According to transition-state theory on optB88-vdW//r2SCAN+rVV10, tricarbonyl(trimethylenemethane)ruthenium adsorbed on a full inhibitor layer of diethyl disulfide (bound by Et2S2 → 2 C2H5S*; 2.8 per nm²) on bare TiN(100) slab (simulation cell cross-section 1.78 nm²) (remark: not checked against measurements; its electronic state is in doubt; with estimated vibrations) has a base-10 logarithm of the rate constant for desorption of the intact molecule in s⁻¹ at 150 °C of 11.6 and a base-10 logarithm of the rate constant for desorption of the intact molecule in s⁻¹ at 250 °C of 12.8.
According to ωB97M-V//r2SCAN+rVV10, the reaction SiMe3(NEt2) → SiMe3* + NEt2* (with one of the surface's OH pulled off it and onto the Si, so that the unit has no bond to the surface; SiMe3(NEt2) = (diethylamino)trimethylsilane) on amorphous HfO2 film surface with an areal OH density of 6.7/nm² (simulation cell cross-section 1.19 nm²) (remark: r2SCAN+rVV10 missed its lab check on barriers; one patch of a glass that a learned potential made) has an E_a from the adsorbed state of 1.52 eV and an apparent barrier (transition state vs. separated reactants) of 0.37 eV.
According to r2SCAN+rVV10, the reaction Hf(NMe2)4 → C8H23HfN4* + H* (by C-H scission; Hf(NMe2)4 = tetrakis(dimethylamido)hafnium) at a full inhibitor layer of 1-octanethiol (bound by OctSH → C8H17S* + ½ H2; 6.1 per nm²) on clean W(110) surface (simulation cell cross-section 1.48 nm²) (remark: not checked against measurements; from a constrained structure, not a true saddle) has an apparent barrier (transition state vs. separated reactants) of 11.09 eV, an E_a from the adsorbed state of 11.60 eV and a ΔE‡ shift of the TS level by the inhibitor (inhibited − uninhibited, best site on each) of 14.71 eV.
According to transition-state theory on optB88-vdW//r2SCAN+rVV10, H2 adsorbed on a full inhibitor layer of thiophene (bound by thiophene → C4H3S* + ½ H2; 4.7 per nm²) on clean Cu(111) surface (simulation cell cross-section 1.48 nm²) (remark: r2SCAN+rVV10 missed its lab check on layers' densities and losses) has a base-10 logarithm of the rate constant for desorption of the intact molecule in s⁻¹ at 150 °C of 12.5, a base-10 logarithm of the rate constant for desorption of the intact molecule in s⁻¹ at 250 °C of 12.5, a base-10 logarithm of the rate constant for desorption of the intact molecule in s⁻¹ at 350 °C of 12.4 and a base-10 logarithm of the rate constant for desorption of the intact molecule in s⁻¹ at 450 °C of 12.4.
According to transition-state theory on r2SCAN+rVV10, MoO2Cl2 adsorbed on a full inhibitor layer of aniline (bound by aniline → C6H6N* + ½ H2; 4.0 per nm²), less one molecule per cell, on ruthenium (0001) surface with an ordered (2×2) oxygen adlayer in hcp hollows at 1/4 monolayer coverage (1.76 nm² surface unit cell, gas-phase pressure of 10 Pa) (remark: not checked against measurements; with estimated vibrations) has a log10 of the equilibrium fractional coverage by the intact molecule at 400 °C, ignoring reactions of 0.0.
At the transition-state theory on rev-vdW-DF2//r2SCAN+rVV10 level, the reaction [C6H5FN]* + MoCl5 → Cl* + [C6H5FN]MoCl4 at a full inhibitor layer of FC6H4NH2 (bound by FC6H4NH2 + OH* → C6H5NF* + H2O; 3.6 per nm²) on amorphous Al2O3 film surface with an areal OH density of 7.2/nm² (1.11 nm² surface unit cell, gas-phase pressure of 10 Pa) (remark: not checked against measurements; from a constrained structure, not a true saddle; in the adsorbed product the ligand only bridges to the surface; one patch of a glass that a learned potential made; the constraint may raise the top; the slab has a lower form; with estimated vibrations) shows a log10(k_rev/s⁻¹) at 400 °C of 11.5.
According to transition-state theory on rev-vdW-DF2//r2SCAN+rVV10 (no better than guessing on published processes), the initial uptake of dicarbonyl(cyclopentadienyl)cobalt with no inhibitor on pair of bare Cu(111) and, as its reference, amorphous HfO2 with 6.7 OH/nm² (p_precursor = 10 Pa) (remark: this method missed its lab check on sticking probabilities; first steps on ideal surfaces, not a film's selectivity; one patch of a glass that a learned potential made; the limits are for a further step that takes 1 s or no time; this approach missed its lab check on selectivity; uptake on Cu(111) may be too high; uptake on HfO2 is rough) has a lower bound on log10(r_uptake on Cu(111) / r_uptake on HfO2) at 150 °C of 11.2, a lower bound on log10(r_uptake on Cu(111) / r_uptake on HfO2) at 250 °C of 6.7, a lower bound on log10(r_uptake on Cu(111) / r_uptake on HfO2) at 350 °C of 5.7, an upper limit of the common logarithm of the uptake rate on Cu(111) divided by that on HfO2, 150 °C of 16.4, an upper limit of the common logarithm of the uptake rate on Cu(111) divided by that on HfO2, 250 °C of 14.1 and an upper limit of the common logarithm of the uptake rate on Cu(111) divided by that on HfO2, 350 °C of 12.3.
According to transition-state theory on rev-vdW-DF2//r2SCAN+rVV10 (no better than guessing on published processes), the initial uptake of methoxo(methyl)bis(methylcyclopentadienyl)hafnium with no inhibitor on bare Cu(111) versus amorphous InGaZnO4 with 6.9 OH per nm² (precursor at 10 Pa) (remark: this method missed its lab check on sticking probabilities; first steps on ideal surfaces, not a film's selectivity; one patch of a glass that a learned potential made; the limits are for a further step that takes 1 s or no time; the slab has a lower form; this approach missed its lab check on selectivity; uptake on Cu(111) may be too high) has a lower bound on log10(r_uptake on Cu(111) / r_uptake on InGaZnO4) at 150 °C of -11.7, a lower bound on log10(r_uptake on Cu(111) / r_uptake on InGaZnO4) at 250 °C of -10.2, a lower bound on log10(r_uptake on Cu(111) / r_uptake on InGaZnO4) at 350 °C of -8.4, an upper limit of the common logarithm of the uptake rate on Cu(111) divided by that on InGaZnO4, 150 °C of -3.4, an upper limit of the common logarithm of the uptake rate on Cu(111) divided by that on InGaZnO4, 250 °C of -3.5 and an upper limit of the common logarithm of the uptake rate on Cu(111) divided by that on InGaZnO4, 350 °C of -2.8.
At the transition-state theory on rev-vdW-DF2//r2SCAN+rVV10 level, the reaction O-H* + Ru(EtCp)2 → O-Ru(EtCp)* + EtCpH (Ru(EtCp)2 = bis(ethylcyclopentadienyl)ruthenium) at a full inhibitor layer of butanoic acid (bound by nPrCOOH + OH* → C4H7O2* + H2O; 3.4 per nm²), less one molecule per cell, on amorphous SiO2 film surface with an areal OH density of 4.1/nm² (1.45 nm² surface unit cell, gas-phase pressure of 10 Pa) (remark: not checked against measurements; one patch of a glass that a learned potential made; the separated products may be too high; the slab has a lower form; with estimated vibrations) shows a base-10 logarithm of the product desorption rate constant in s⁻¹ at 250 °C of 11.0.
According to r2SCAN+rVV10, H2 adsorbed on disordered RuO2 layer on Ru(0001), with 3.8 OH per nm² (a model of ruthenium's native oxide), carrying the product of O-H* + MoOCl4 → O-MoOCl3* + HCl (simulation cell cross-section 1.57 nm²) (remark: one patch of a glass that a learned potential made) has a difference in cell dipole moment, after minus before adsorption (positive if its positive end points outward) of 0.05 e Å, a work function change ΔΦ on adsorption of -0.05 eV, a shift in the adsorption energy due to zero-point vibrations of 0.08 eV and a harmonic-limit adsorption entropy at 250 °C, 1 bar of -91 J/(mol K).